Calculated properties

Formula	Case	Method	Remark	Segregation energy at the most stable site, relative to an interstitial site in bulk Ir (negative = favorable segregation) [eV]
H segregant at the coincidence interface between Ir(111) and β-Si$_{3}$N$_{4}$(0001)	1 solute per 1.60 nm², 25:3 surface unit cell match, twist angle 30°, Si$_{3}$N$_{4}$ strain 3.2% and 3.2%	PBEsol	not checked against measurements; an idealized interface, with no sites tried inside the Si3N4	-1.89